Calculated properties

crystal & space group & system & theory & result \\
\hline
ScMnGe (scandium manganese germanide) & P4/nmm & - & PBEsol+DMFT & highest long-lived on-site d-electron moment in the paramagnetic (PM) phase 3.241 μB; largest equal-time local magnetic moment of any d shell 3.469 μB \\
MoAu$_{3}$Te$_{4}$ (molybdenum gold telluride) & P$\bar{4}$3m & keeping the MoCu$_{3}$Te$_{4}$ lattice & PBEsol+DMFT & highest long-lived on-site d-electron moment in the paramagnetic (PM) phase 0.753 μB; largest equal-time local magnetic moment of any d shell 1.999 μB; quasiparticle mass renormalisation 1.391 \\
intermetallic Sc$_{3}$Co$_{2}$Ag$_{3}$ & P$\bar{6}$2m & - & PBEsol+DMFT & highest long-lived on-site d-electron moment in the paramagnetic (PM) phase 0.185 μB; largest equal-time local magnetic moment of any d shell 1.407 μB; quasiparticle mass renormalisation 1.234 \\
Ba$_{2}$NiO$_{2}$F$_{2}$ & I4/mmm & - & PBEsol+DMFT & highest long-lived on-site d-electron moment in the paramagnetic (PM) phase 1.840 μB; largest equal-time local magnetic moment of any d shell 1.885 μB \\